DFT results

crystal & space group & theory & result \\
\hline
GaAl$_2$N$_3$ & #9 & r2SCAN meta-GGA & effective mass of holes at 16° to the ab-plane normal 1.0 mₑ; hole effective mass at 16 degrees from the crystallographic a direction 1.4 mₑ; hole effective mass along b 1.7 mₑ \\
SrY$_3$V$_4$O$_{16}$ & #115 & r2SCAN meta-GGA & Sr 4d partial density of states at the Fermi level per eV per Sr atom 0.017; Y 4d partial density of states at the Fermi level per eV per Y atom 0.010; V 3d partial density of states at the Fermi level per eV per V atom 0.006; O 2p partial density of states at the Fermi level per eV per O atom 0.49 \\